The (110) surface of Tm3Cu4Si4 (Immm) was studied in DFT-r2SCAN, where its non-dissociative NH3 adsorption energy with the r2SCAN functional equals -1.21 eV.
The (001) surface of ScFe2Si2 (I4/mmm) was studied in DFT-r2SCAN, where its non-dissociative NH3 adsorption energy with the r2SCAN functional equals -1.10 eV.
A (110) slab of Cu4 Sn4 Th3 (Immm) was studied in DFT-r2SCAN, where its non-dissociative NH3 adsorption energy with the r2SCAN functional equals -1.11 eV.